Simulation summary

1. ordered Cd0.5Zn2.5Ga2 (space group R-3m): HSE12s density of states N(E) averaged over approximately E_F ± 0.2 eV 0.231 states/eV per atom
2. Ca2Ge3LaPdPt2 (space group Amm2): LDA density of states N(E) averaged over approximately E_F ± 0.2 eV 0.519 states/eV per atom
3. KMn2F7 (space group Cmmm): r2SCAN+rVV10 density of states N(E) averaged over approximately E_F ± 0.2 eV 0.072 states/eV per atom, spin polarization around the Fermi energy 100 %, highest spin moment of any atom 3.445 μB
4. Fe2MnNb3 (space group P4/mmm): PBEsol density of states N(E) averaged over approximately E_F ± 0.2 eV 0.717 states/eV per atom, spin polarization around the Fermi energy 49.40 %, highest spin moment of any atom 1.133 μB
5. MnNi2O6Ta (space group R3): AM05 density of states N(E) averaged over approximately E_F ± 0.2 eV 0.376 states/eV per atom, spin polarization around the Fermi energy 95.05 %, highest spin moment of any atom 3.538 μB
6. Ba2OsP2 (space group I4/mmm), at 2 GPa: TM density of states N(E) averaged over approximately E_F ± 0.2 eV 0.420 states/eV per atom, spin polarization around the Fermi energy -45.01 %, highest spin moment of any atom 0.297 μB
7. Cr3Ru (space group Cmcm): PBEsol (remark: doubtful) density of states N(E) averaged over approximately E_F ± 0.2 eV 1.094 states/eV per atom, spin polarization around the Fermi energy 6.91 %, highest spin moment of any atom 0.823 μB
8. CN3Ti2Zr2 (space group R3m), +2.4% uniaxial strain along [0001]: HSE06 density of states N(E) averaged over approximately E_F ± 0.2 eV 0.269 states/eV per atom